Relaxed structures from a DFT study of the aqueous cleavage of the Si-N bond of SiF3-NHBH2 (a cluster model of SiBN) by acid hydrolysis with H3O⁺; 3 further explicit waters

They can include metastable forms and fragments. Learned potentials proposed many of the starting structures.

The reactants' complex (1 B, 3 F, 12 H, 1 N, 4 O and 1 Si atoms, charge +1, singlet), relaxed in B3LYP-D4 in a continuum of water:
22
pbc="F F F"
B -0.263 0.843 2.925
N 0.099 0.018 1.834
Si -0.765 -1.325 1.306
F -1.302 -2.221 2.499
F 0.143 -2.245 0.381
F -2.053 -0.969 0.44
O -0.129 -1.707 -2.587
O -1.614 1.773 -0.825
O 0.468 0.682 -1.863
O 2.317 0.617 -0.032
H -1.248 0.57 3.566
H 0.418 1.8 3.192
H 0.933 0.275 1.287
H 0.384 -2.012 -3.353
H 1.203 0.657 -1.163
H 0.072 -2.34 -1.878
H -2.094 2.326 -1.462
H -2.253 1.097 -0.543
H -0.37 1.106 -1.451
H 0.248 -0.278 -2.147
H 2.843 1.432 0.024
H 2.963 -0.099 -0.15

The products' complex (1 B, 3 F, 12 H, 1 N, 4 O and 1 Si atoms, charge +1, singlet), relaxed in B3LYP-D4 in a continuum of water:
22
pbc="F F F"
B 1.743 -1.957 -0.563
N 1.685 -0.579 -0.714
Si -1.612 -0.548 -1.862
F -1.284 -2.094 -1.747
F -3.074 -0.464 -2.477
F -0.643 0.093 -2.939
O 0.645 1.148 2.364
O -0.282 2.358 0.088
O -1.529 0.155 -0.435
O -0.626 -0.877 1.876
H 1.349 -2.465 0.464
H 2.182 -2.641 -1.457
H 2.009 -0.095 -1.547
H 0.359 1.595 3.178
H 0.377 1.734 1.612
H 1.332 0.049 0.002
H -0.002 -1.599 1.664
H 0.391 2.599 -0.571
H -0.854 3.139 0.175
H -1.07 1.052 -0.286
H -1.065 -0.627 1.016
H -0.031 0.023 2.159

An intermediate (1 B, 3 F, 12 H, 1 N, 4 O and 1 Si atoms, charge +1, singlet), relaxed in B3LYP-D4 in a continuum of water:
22
pbc="F F F"
B 0.107 1.205 1.791
N -1.278 1.219 1.543
Si -2.323 0.51 0.353
F -2.868 -1.012 0.556
F -2.613 1.293 -1.046
F -3.708 1.143 1.04
O -0.929 -0.296 -0.586
O 2.524 -0.893 -0.884
O 1.062 1.008 -1.804
O 0.696 -2.204 0.355
H 0.526 1.821 2.743
H 0.869 0.6 1.086
H -1.812 1.766 2.22
H -0.267 0.27 -1.068
H 0.817 -2.243 1.32
H -0.421 -1.047 -0.173
H 2.002 -0.113 -1.304
H 2.928 -1.419 -1.6
H 1.02 1.106 -2.77
H 1.286 1.888 -1.454
H 0.535 -3.119 0.067
H 1.846 -1.483 -0.384

An intermediate (1 B, 3 F, 12 H, 1 N, 4 O and 1 Si atoms, charge +1, singlet), relaxed in B3LYP-D4 in a continuum of water:
22
pbc="F F F"
B -1.911 1.446 0.039
N -0.989 0.894 -0.846
Si -0.526 -0.798 -1.124
F -0.148 -0.625 -2.737
F -2.035 -1.434 -1.405
F -0.566 -1.282 0.508
O 0.193 -2.616 -1.384
O 0.149 0.114 2.546
O 1.327 -0.413 -0.786
O 1.853 1.379 1.171
H -2.098 2.644 0.05
H -2.534 0.737 0.799
H 0.855 0.714 2.076
H -0.514 1.558 -1.459
H -0.033 -3.264 -0.695
H -0.016 -3.028 -2.24
H -0.573 0.683 2.878
H -0.226 -0.466 1.819
H 1.545 0.28 -0.104
H 1.859 -0.22 -1.576
H 2.762 1.398 1.517
H 1.626 2.3 0.954

An intermediate (1 B, 3 F, 12 H, 1 N, 4 O and 1 Si atoms, charge +1, singlet), relaxed in B3LYP-D4 in a continuum of water:
22
pbc="F F F"
B -1.478 0.689 -1.929
N -1.067 -0.466 -1.095
Si 0.845 -0.351 -0.944
F 1.035 -1.353 -2.249
F 0.954 -1.568 0.159
F 0.819 1.027 -1.906
O 2.711 -0.133 -0.832
O 0.121 0.083 2.862
O 0.695 0.785 0.472
O -2.273 -0.601 1.504
H -1.593 0.533 -3.112
H -1.748 1.716 -1.373
H 0.172 0.806 3.509
H -1.279 -1.366 -1.539
H 3.232 -0.904 -0.541
H 3.166 0.254 -1.603
H 0.665 -0.635 3.225
H -1.545 -0.354 2.11
H 0.524 1.732 0.346
H 0.503 0.498 1.437
H -1.501 -0.465 -0.147
H -2.958 0.071 1.647
